Computed values

We ran WC on As2O6Pb (P-31m, trigonal) and found that its calculated minimum vertical band gap is 2.674 eV.
We ran GW (G₀W₀@PBE) on GeSiO4 (Cmmm) (+2% biaxial strain in the (001) plane) and found that its calculated minimum vertical band gap is 5.238 eV.
When Ru4SiGe3 (R3) (on the lattice of Co4SiGe3) is calculated with PBE, the calculated minimum vertical band gap is 0.213 eV.
We ran HSE06@PBE on GeRb8S8Sn (F-43m, cubic) and found that its calculated minimum vertical band gap is 3.161 eV.